formula; symmetry; functional; result
NH4Cu(HSeO3)2Cl; #62; r2SCAN+U; "average Bader volume per N atom 15.7 Å^3; average Bader volume per H atom 2.3 Å^3; average Bader volume per Cu atom 10.5 Å^3; average Bader volume per Se atom 16.0 Å^3; average Bader volume per Cl atom 33.6 Å^3; average Bader volume per O atom 15.1 Å^3"
Pt3Bi2Te2; #12; r2SCAN; "average Bader volume per Pt atom 22.1 Å^3; average Bader volume per Bi atom 24.8 Å^3; average Bader volume per Te atom 27.0 Å^3"
Tl2CeNpO6; Fm-3m; r2SCAN+U; "average Bader volume per Tl atom 25.3 Å^3; average Bader volume per Ce atom 15.5 Å^3; average Bader volume per Np atom 13.7 Å^3; average Bader volume per O atom 13.8 Å^3"
CsAg2SbCl6; R3; r2SCAN+rVV10; "average Bader volume per Cs atom 37.5 Å^3; average Bader volume per Ag atom 20.1 Å^3; average Bader volume per Sb atom 20.2 Å^3; average Bader volume per Cl atom 30.1 Å^3"
CsCuNpS3; #63; r2SCAN+rVV10; "average Bader volume per Cs atom 35.9 Å^3; average Bader volume per Cu atom 13.4 Å^3; average Bader volume per Np atom 18.8 Å^3; average Bader volume per S atom 29.1 Å^3"
CoSn4; #142; r2SCAN; "average Bader volume per Co atom 14.6 Å^3; average Bader volume per Sn atom 24.2 Å^3"
Sr2InRuO6; Fm-3m; r2SCAN; "average Bader volume per Sr atom 16.7 Å^3; average Bader volume per In atom 10.4 Å^3; average Bader volume per Ru atom 9.4 Å^3; average Bader volume per O atom 13.1 Å^3"
Na14Mn2O9; #147; r2SCAN+U; "average Bader volume per Na atom 9.2 Å^3; average Bader volume per Mn atom 14.0 Å^3; average Bader volume per O atom 21.8 Å^3"
HfZr2Bi; #82; r2SCAN; "average Bader volume per Hf atom 22.6 Å^3; average Bader volume per Zr atom 20.2 Å^3; average Bader volume per Bi atom 32.2 Å^3"
MgPt3In5; #15; r2SCAN; "average Bader volume per Mg atom 6.6 Å^3; average Bader volume per Pt atom 28.5 Å^3; average Bader volume per In atom 20.5 Å^3"
AgAuAl2Te4; I-4; r2SCAN+rVV10; "average Bader volume per Ag atom 24.6 Å^3; average Bader volume per Au atom 29.1 Å^3; average Bader volume per Al atom 8.6 Å^3; average Bader volume per Te atom 42.0 Å^3"
CsK2Au3; #123; r2SCAN; "average Bader volume per Cs atom 35.0 Å^3; average Bader volume per K atom 20.5 Å^3; average Bader volume per Au atom 40.3 Å^3"
C7H8N2OS2; P-1; r2SCAN+rVV10; "average Bader volume per C atom 10.3 Å^3; average Bader volume per H atom 5.9 Å^3; average Bader volume per O atom 12.7 Å^3; average Bader volume per N atom 13.2 Å^3; average Bader volume per S atom 26.9 Å^3"
CuMgF5; #15; r2SCAN; "average Bader volume per Cu atom 6.9 Å^3; average Bader volume per Mg atom 4.7 Å^3; average Bader volume per F atom 13.9 Å^3"
Sr2RhAg; #11; r2SCAN; "average Bader volume per Sr atom 21.6 Å^3; average Bader volume per Rh atom 35.9 Å^3; average Bader volume per Ag atom 33.1 Å^3"
AgGa6; #123; r2SCAN; "average Bader volume per Ag atom 18.3 Å^3; average Bader volume per Ga atom 18.1 Å^3"
Cs2CrP3O10; #14; r2SCAN+U; "average Bader volume per Cs atom 37.4 Å^3; average Bader volume per Cr atom 7.7 Å^3; average Bader volume per P atom 2.9 Å^3; average Bader volume per O atom 16.6 Å^3"
Sc6Ni5Al; #65; r2SCAN; "average Bader volume per Sc atom 11.1 Å^3; average Bader volume per Ni atom 21.4 Å^3; average Bader volume per Al atom 20.9 Å^3"
Ti7Zn2In3; #69; r2SCAN; "average Bader volume per Ti atom 14.2 Å^3; average Bader volume per Zn atom 20.1 Å^3; average Bader volume per In atom 24.6 Å^3"
Au2SeCl6; #15; r2SCAN+rVV10; "average Bader volume per Au atom 26.0 Å^3; average Bader volume per Se atom 14.0 Å^3; average Bader volume per Cl atom 27.8 Å^3"
CaHg4F12; #139; r2SCAN; "average Bader volume per Ca atom 11.6 Å^3; average Bader volume per Hg atom 17.5 Å^3; average Bader volume per F atom 15.5 Å^3"
Ni(SO4)2; R3; r2SCAN+U; "average Bader volume per Ni atom 8.6 Å^3; average Bader volume per S atom 3.6 Å^3; average Bader volume per O atom 16.2 Å^3"
RbNa2BS3; #59; r2SCAN+rVV10; "average Bader volume per Rb atom 30.8 Å^3; average Bader volume per Na atom 9.5 Å^3; average Bader volume per B atom 4.7 Å^3; average Bader volume per S atom 37.9 Å^3"
Ti8WSb2; #71; r2SCAN; "average Bader volume per Ti atom 13.4 Å^3; average Bader volume per W atom 29.5 Å^3; average Bader volume per Sb atom 30.5 Å^3"
Sc3AsTe2; #15; r2SCAN; "average Bader volume per Sc atom 12.1 Å^3; average Bader volume per As atom 32.2 Å^3; average Bader volume per Te atom 37.2 Å^3"
KLi2BO3; #62; r2SCAN; "average Bader volume per K atom 19.5 Å^3; average Bader volume per Li atom 3.0 Å^3; average Bader volume per B atom 1.7 Å^3; average Bader volume per O atom 18.0 Å^3"
Li3ErSb2; P-3m1; r2SCAN; "average Bader volume per Li atom 3.8 Å^3; average Bader volume per Er atom 17.9 Å^3; average Bader volume per Sb atom 48.2 Å^3"
CaPt3Al5; #62; r2SCAN; "average Bader volume per Ca atom 13.5 Å^3; average Bader volume per Pt atom 35.2 Å^3; average Bader volume per Al atom 7.1 Å^3"
DyAuAl; #62; r2SCAN; "average Bader volume per Dy atom 17.0 Å^3; average Bader volume per Au atom 33.5 Å^3; average Bader volume per Al atom 11.2 Å^3"
ZrFe6Ge4; #166; r2SCAN; "average Bader volume per Zr atom 13.9 Å^3; average Bader volume per Fe atom 11.6 Å^3; average Bader volume per Ge atom 16.7 Å^3"
CaIn2Bi3; #15; r2SCAN+rVV10; "average Bader volume per Ca atom 15.0 Å^3; average Bader volume per In atom 26.9 Å^3; average Bader volume per Bi atom 35.2 Å^3"
Ca4Cu3Ga; Pmm2; r2SCAN; "average Bader volume per Ca atom 16.4 Å^3; average Bader volume per Cu atom 31.5 Å^3; average Bader volume per Ga atom 34.7 Å^3"